DFT results

## La2SbSe (space group P4/mmm, #123)
DFT-r2SCAN results
volume: 32.0 Å³ per atom

## Zr4O2SbS (space group P-6m2)
TM results
volume: 16.0 Å³ per atom

## Ti8C2N3 (space group C2/m)
DFT-PBEsol results
volume: 11.6 Å³ per atom

## Sc4C3P (space group R-3m, #166)
DFT-PBEsol results
volume: 13.8 Å³ per atom

## Ba2AgMg4Al3 (space group P-4m2)
PET-OMat-S (machine-learned potential) results
volume: 27.8 Å³ per atom

## SrSbO3 (space group C2/m, #12)
SevenNet-l3i5 (machine-learned potential) results
volume: 14.8 Å³ per atom

## ordered LuTe0.5S0.5 (space group R-3m, #166)
optB88-vdW results
volume: 23.3 Å³ per atom

## Mg3Sn2S4Se (space group R3m, #160)
SevenNet-0 (machine-learned potential) results
volume: 27.3 Å³ per atom